Simulation summary

We ran HSE on V2AlC MAX phase (space group #194) (-1.5% biaxial strain in the (11-20) plane, other dimensions held) (remark: without LO-TO splitting) and found that its maximum zone-center phonon frequency (no LO-TO splitting) is 742 1/cm. When YRu2SiP (space group I4mm) (on the lattice of YFe2SiP) is calculated with HSE (remark: without LO-TO splitting), the maximum zone-center phonon frequency (no LO-TO splitting) is 532 1/cm.